{"formula": "gaseous Ni(CH3)2", "xc": "ωB97M-V//ωB97X-D3(BJ)", "remark": "a ground state's spin is unsure", "ES − ET [kJ/mol]": 3.8}
{"formula": "gaseous Ni((CH3)3CNH)Cp", "xc": "PW6B95-D3(BJ)//ωB97X-D3(BJ)", "remark": "the singlet is spin-contaminated, so the true gap may be twice this", "ES − ET [kJ/mol]": 36.0}
{"formula": "gaseous Mo(OOH)Br3", "xc": "ωB97M-V//ωB97X-D3(BJ)", "remark": "the singlet is spin-contaminated, so the true gap may be twice this", "ES − ET [kJ/mol]": 33.6}